First-principles data

crystal, symmetry, theory, me* [m_0]
P₄N₄Br₈, P4₂/n, r2SCAN+rVV10, 1.20
lithium metaplumbate (Li₂PbO₃), C2/c, r2SCAN, 0.42
ordered MnI₁.₅Br₀.₅, P3m1, r2SCAN+U+rVV10, 1.20
ScNbCo₂Sb₂, Pmn2₁, r2SCAN, 1.60
Mg2NiWO6, R3, r2SCAN+U, 4.30
BiGa₂Al(BO₃)₄, C2, r2SCAN, 1.10
C₁₇H₁₃FO₂, P-1, r2SCAN+rVV10, 6.00
Cs₅RbH₆, C2/m, r2SCAN+rVV10, 0.49
RaCuO₂, Cmcm, r2SCAN, 2.70
SrYCuS₃, Pnma, r2SCAN, 0.65
RbK3(SO4)2, P-3m1, r2SCAN, 0.66
MoP₂O₇, C2/c, r2SCAN+U, 12.00
α-lithium aluminum oxide, -, r2SCAN, 0.54
(NO2)AsF6, C2/m, r2SCAN+rVV10, 28.00
RbTiVBr₆, C2/c, r2SCAN+U+rVV10, 23.00
Pu₂O₂(CN₂), P-3m1, r2SCAN, 12.00
Li₆Pb₂O₇, P-1, r2SCAN, 0.49
Zn₅In₂Te₈, I-4m2, r2SCAN+rVV10, 0.18
TlCeTe₂, R-3m, r2SCAN+rVV10, 14.00
Na₂Cu₂USe₄, C2/m, r2SCAN, 8.50
C18H22CuN4O8S2, P-1, r2SCAN+rVV10, 3.20
ScPSe4, P-1, r2SCAN+rVV10, 0.85
LiCr₂PaO₈, I-4m2, r2SCAN, 3.20
La2Ti3O9, P63/m, r2SCAN, 12.00
K₃LuSb₂O₆, P-3m1, r2SCAN, 0.74
potassium difluoroiodate (KIO₂F₂), Pca2₁, r2SCAN, 1.50
ordered Sr₀.₇₅Ca₀.₂₅I₂, R-3m, r2SCAN+rVV10, 0.67
LiLaNp₂O₈, Cmmm, r2SCAN, 6.20
C10H18BF3NO3PS, P-1, r2SCAN+rVV10, 18.00
C₆H₁₀N₄O₄, P-1, r2SCAN+rVV10, 4.30
Rb₂CdPuS₄, P2/m, r2SCAN+rVV10, 4.50
C₁₇H₁₃NO₃, P-1, r2SCAN+rVV10, 3.90